[HSE06 on r2SCAN geometries] InGaZnO₄ (amorphous, low density, 5.24 g/cm³), Ga atom (bonded to 4 O; 3.01 Å from the defect) at interstitial H (charge -1; as H on metal; nearest metals In at 1.8 Å, In at 2.8 Å, Ga at 3.0 Å, Zn at 3.2 Å and In at 3.3 Å) (remark: such values missed their lab check; a learned potential made the glass; usually not the lowest form at this charge; includes a lasting rearrangement of the glass): ⁷¹Ga quadrupolar coupling constant C_Q = -21.9 MHz